Simulation summary

The (105) facet of orthorhombic Pb₂Se₃Tl in Immm was studied in r²SCAN+rVV10, where its surface energy per unit area equals 0.41 J/m^2.

The (113) facet of monoclinic Ag₈Al₃ in C2/m was studied in r2SCAN, where its surface energy per unit area equals 0.93 J/m^2.

The (100) surface of chalcopyrite ZnSnAs2 in I-42d was studied in r²SCAN+rVV10, where its surface energy per unit area equals 0.84 J/m^2.

Within r2SCAN, the (101) surface of BaYCuFeO5 in P4mm (remark: may be polar) is found to have a surface energy per unit area of 1.34 J/m^2.

The (131) facet of monoclinic N₃YZr₂ in C2/m was studied in r2SCAN, where its surface energy per unit area equals 1.45 J/m^2.

The (100) facet of orthorhombic MoPRu was studied in r2SCAN, where its surface energy per unit area equals 2.33 J/m^2.

The (111) surface of V2As4O15 in P21 was studied in r2SCAN, where its surface energy per unit area equals 0.53 J/m^2.

Within r2SCAN, the (010) facet of orthorhombic Nb₃Nd₂Si₄ in Pnma is found to have a surface energy per unit area of 1.48 J/m^2.